Cd₂HgZnSe₄ (Amm2, orthorhombic), V_Hg⁰ defect, pure-element reservoirs, 32-atom supercell by DFT-PBEsol -> E_f 2.1 eV
TiTa2Mo6 (P-31m), (11-20) surface, 7.7 Å film by HSE12s (remark: doubtful: it includes the strain energy of another functional's geometry) -> surface energy 3.3 J/m²
CoNiTe₄ (010) surface (C2/m, monoclinic), 7.7 Å thin film by DFT-r2SCAN -> electron work function 4.7 eV
Cs₂Rb₂HgBi₂ (R3̄m, rhombohedral) by DFT-r2SCAN -> electron effective mass m* 0.26 m_e
AlSnO3 (P-31m), (10-10) surface, 8.6 Å film by DFT-r2SCAN -> electron affinity χ 4.7 eV
Sr2Ir5Ge4 (Fmmm), neutral Ir vacancy (site 2 of 3), 33-atom cell, from the pure elements by PET-OMat-S (machine-learned potential) -> E_f 0.8 eV
Ta₄W₃ (R3̄m, rhombohedral), Zr_Ta defect (next to 4 Ta and 4 W), 1/16 substitution by DFT-PBEsol -> substitution energy E_sub 0.7 eV
ZnAl2O4 spinel (Fd-3m) by DFT-HSE06 -> theoretical maximum gap around the Fermi energy 5.980 eV, theoretical electronic gap between occupied and empty levels 5.980 eV
BaSrPd₂P₂ (112̄0) surface (P3̄m1, trigonal), 8.3 Å thin film by r2SCAN+SOC -> electron work function 3.3 eV
Ba2AgIn7 (C222), Mg substituting for In (site 1 of 5), 1 in 21 by DFT-r2SCAN -> density of states within about 0.4 eV of the Fermi energy 0.374 states/eV per atom
MgScNi (101̄0) surface (P6̄2m, hexagonal), 6.1 Å thin film by DFT-PBEsol -> electron work function 3.4 eV
BaPt2Ga2 (P4/nmm), (100) surface, 6.7 Å film by DFT (LDA) (remark: doubtful: it includes the strain energy of another functional's geometry) -> surface energy 1.1 J/m²